Computed values

We ran r2SCAN+rVV10 on the reaction H2O(g) + C2H5* → OH* + C2H6(g) (exchange with a surface group; the molecule's H atom bonds to the surface group's C atom, and the rest of the molecule stays on the surface) at a surface Al atom on (11-20)-oriented AlN surface, otherwise free of adsorbates (next to one H-capped N atom, supercell area 1.07 nm²) and found that its Δμ_z per cell (z outward, surface after the step minus surface before, any gaseous product removed) is -0.06 e Å.